Within r²SCAN (on a learned potential's structures, which DFT didn't relax again where its forces were small, with any size correction from that potential's own relaxations), Ba2Sc2O5 in Ima2 (ion: Cu, by: interstitial, directions: 1) (remark: here with no correction for the supercell's size) is found to have a lowest energy barrier for long-range migration of interstitial Cu of 0.923 eV. Within r²SCAN+rVV10, AuGa15Bi8P8 in C2 is found to have a mean atomic volume of 25.0 Å3/atom. GeInTe in R-3m was studied in rev-vdW-DF2, where its ΔE_vac across an isolated layer equals 0.00 eV. InLuO3 in P63cm was studied in r²SCAN, for its lowest face, where its surface energy equals 1.04 J m-2 and its ionisation energy (IE) for this crystal face equals 5.95 eV.